LAK ΔSCF on r2SCAN geometries run on amorphous oxide of In and Ga in the atomic ratio 1:1, In atom (with a share of the trapped electrons; neighbours O at 2.09, 2.10, 2.19 and 2.21 Å; nearest metal Ga at 2.97 Å; 1.91 Å from the defect) at an O vacancy (charge 0; the missing O was bonded to 2 In and 1 Ga; nearest metals Ga at 1.7 Å, In at 1.9 Å, In at 2.0 Å, Ga at 3.7 Å and In at 3.7 Å) (remark: not checked against measurements; a learned potential made the glass; the structure isn't a minimum in HSE06) finished: XPS chemical shift ΔEb of the In 3d level relative to its mean in the defect-free film = -0.03 eV
optB88-vdW//rev-vdW-DF2 run on CCN* dissociation to C2* + N* on the (110) face of the γ phase of TiAl, Al-terminated (remark: the same calculation in rev-vdW-DF2 missed its lab check) finished: activation energy (Ea) relative to the adsorbed reactant state = 0.48 eV
optB88-vdW//rev-vdW-DF2 run on CH₃Cl adsorbed on the Mo/N-terminated (001) surface of β-Mo₂N (remark: the same calculation in rev-vdW-DF2 missed its lab check on binding energies) finished: harmonic-oscillator adsorption free energy at 10 Pa, 200 °C = 0.29 eV, harmonic-oscillator adsorption free energy at 10 Pa, 300 °C = 0.51 eV, harmonic-oscillator adsorption free energy at 10 Pa, 400 °C = 0.72 eV
transition-state theory on r2SCAN+rVV10 run on α-cristobalite SiO2(101) with 4.9 single silanols per nm², reaction O-AlBr2* + H → O-AlBr* + HBr (ligand's removal by a hydrogen atom; following O-H* + AlBr3 → O-AlBr2* + HBr; the grafted Al is bonded to one O and one OH of the surface), 1.63 nm² cell (remark: not checked against measurements; the products lie above the transition state) finished: lg(r/s⁻¹) per vacant site for reaction from the gas phase at 100 °C and 1 Torr = -4.4, lg(r/s⁻¹) per vacant site for reaction from the gas phase at 200 °C and 1 Torr = -2.4, lg(r/s⁻¹) per vacant site for reaction from the gas phase at 300 °C and 1 Torr = -1.1, lg(r/s⁻¹) per vacant site for reaction from the gas phase at 400 °C and 1 Torr = -0.2
DFT-r2SCAN run on Ca-doped, O-deficient tetragonal ZrO₂ (P42/nmc) with Ca on 3.12% of cation sites and compensating vacancies on 1.56% of O sites, film constrained in plane to the (111) net of the polar phase, biaxially strained by +1%, own lowest-energy orientation, alloy modeled by one Zr₃₁CaO₆₃ SQS (remark: the same calculation in r2SCAN+rVV10 missed its lab check) finished: ΔE vs. polar Pca21 film = 19.2 meV per formula unit
DFT-r2SCAN run on P21/c monoclinic HfO₂ with 3.12% Al and 3.12% Gd cation-site substitution and 1.56% compensating O-site vacancies, zero external stress, random alloy modelled by one Hf₃₀AlGdO₆₃ SQS (remark: not checked against measurements) finished: min(apc, bpc, cpc) = 5.126 Å, intermediate pseudo-cubic cell parameter = 5.182 Å, longest pseudocubic lattice constant = 5.282 Å
RPBE//rev-vdW-DF2 run on elementary step CO₂* → CO* + O* on CO-precovered Mo(110) (10.7 CO/nm²), A = 1.12 nm² (remark: the saddle is mainly another motion than the bond's breaking; it binds differently on the clean surface) finished: change in apparent activation energy relative to the clean surface, both measured from the gas phase = 2.25 eV
r2SCAN-D4//ωB97X-D3(BJ) run on process MoF₄Cl(g) + e⁻ → MoF₄(g) + Cl⁺(g) + 2e⁻ (remark: not checked against measurements) finished: thermodynamic energy threshold E_thr at 0 K = 16.03 eV
ωB97M-V//ωB97X-D3(BJ) run on gas-phase dissociative ionization e⁻ + GeCl3(NEt2) → GeCl3 + NEt2⁺ (rearranged) + 2 e⁻ (remark: not checked against measurements) finished: thermodynamic energy threshold E_thr at 0 K = 8.12 eV
LAK with a full core hole on r2SCAN geometries run on amorphous oxide of In and Ga in the atomic ratio 3:1, O atom (neighbours In at 2.11 Å (which has 5 O), In at 2.12 Å (6 O), In at 2.21 Å (6 O), In at 2.45 Å (6 O)), quenched sample no. 2, free of defects, convolved with a 1 eV broadening function, energies calibrated on the observed peak of ZnO (remark: not checked against measurements; a learned potential made the glass) finished: X-ray absorption cross-section σ at O K-edge peak 1 of 2 = 1.23 Mb, cross section at the 2nd of 2 maxima in the O K-edge NEXAFS = 0.97 Mb
rev-vdW-DF2 run on the reaction cyclo[CCHCHCHCH]* → cyclo[CCCHCHCH]* + H* on Ni/Si-terminated NiSi(111) (remark: this method missed its lab check) finished: activation energy (Ea) relative to the adsorbed reactant state = 0.87 eV
ωB97M-V/SMD//B3LYP-D4 run on first transition state in the aqueous cleavage of the Si-C bond of Si(OH)3-CH2SiH3 (a cluster model of SiC or SiCO) by HF with H3O⁺, 3 further explicit waters, etchant at 1 mol/L, its parts already together, dissociative path; at this point: H transfer finished: Si-C WBO (bond to leaving group) = 0.54, IAO atomic charge at the Si centre = 1.91 e, q_IAO(leaving C) = -1.13 e